compound	symmetry	method	remark	result
FeNaO₆Br	P312	TASK	-	hole effective mass mh* harmonically averaged over directions 1.763 m0; maximum local spin moment 2.036 μ_B
ZnCuAgSiTe₂Se₂	P1	GGA-PBEsol	-	hole effective mass mh* harmonically averaged over directions 0.220 m0; G_Hill 22.42 GPa; polycrystalline Young's modulus (Hill) 59.78 GPa; ω_max(Γ) of the simulation cell 360.4 cm⁻¹; ΔE_mix vs. I4̄ AgCuZnSiSe₄ and I4̄ AgCuZnSiTe₄ 10.51 meV atom⁻¹; ν (Hill average) 0.333
Ti₂PbSnO₆	I4mm	DFT-LDA	doubtful: it relaxed to a cell whose proportions differ from the given one's by over 8%	hole effective mass mh* harmonically averaged over directions 0.498 m0; ΔE_mix vs. P4mm PbTiO₃ and P4mm SnTiO₃ 0.660 meV atom⁻¹
Sr2CaO3	P-3m1	OFR2	-	hole effective mass mh* harmonically averaged over directions 0.851 m0
Al₂Ga₄Sb₃As₃	P4̄m2	r²SCAN	-	hole effective mass mh* harmonically averaged over directions 0.118 m0
AlInBeS₄	I4̄	HSE	doubtful	hole effective mass mh* harmonically averaged over directions 0.590 m0
HgCd₂Sn₃Te₆	P3m1	r²SCAN	-	hole effective mass mh* harmonically averaged over directions 0.548 m0
Pt₄Ti₄Si₃Ge	P4̄3m	DFT-LDA	-	hole effective mass mh* harmonically averaged over directions 0.739 m0; G_Hill 73.19 GPa; polycrystalline Young's modulus (Hill) 194.1 GPa; ω_max(Γ) of the simulation cell 368.2 cm⁻¹; ΔE_mix vs. F4̄3m TiPtGe and F4̄3m TiPtSi -0.890 meV atom⁻¹; ν (Hill average) 0.326